At the DD-PBE0 on HSE06 geometries level, Sb_{Y} in cubic yttrium(III) oxide (charge +1, spin 1/2, on the Y site with 6 O at a mean 2.28 Å, about C3 symmetry, nucleus: Sb with 6 O at 2.12 to 2.22 Å, part of the defect and with the most spin) (remark: this charge is never the stable one) shows a ¹²¹Sb nuclear quadrupole coupling constant of -45.3 MHz and an atomic spin population (Voronoi partitioning) of 0.277 electrons.

At the r²SCAN on HSE06 geometries level, the (Au_{Si} + Sb_{Si}) complex in elemental silicon (charge +1, spin 1/2, about Cs symmetry, nucleus: Sb with 3 Si at 2.53 to 2.54 Å and 1 Au at 2.61 Å, part of the defect, 4.08 Å from the atom with the most spin) (remark: the ground state is unsure) shows a ¹²¹Sb nuclear quadrupole coupling constant of 267 MHz and an atomic spin population (Voronoi partitioning) of 0.011 electrons.